{"compound": "dimerized Ge(100) (2×1) with a monolayer of H, one on each dimer atom", "system": "surface Ge atom (bonded to 3 Ge, and to Ti of the adsorbate; 0.2 Å above the adsorbate-free surface's top heavy atom) beside the adsorbed product of the step Ge-H* + Ti(NMe2)4 → Ge-Ti(NMe2)3* + HNMe2, surface coverage 0.78 nm⁻²", "method": "r2SCAN+rVV10", "remark": "the product may have lower forms", "shortest Ge–Ge bond length [Å]": 2.48, "longest Ge–Ge bond length [Å]": 2.53, "r(Ge_surf–Ti_ads) [Å]": 2.68}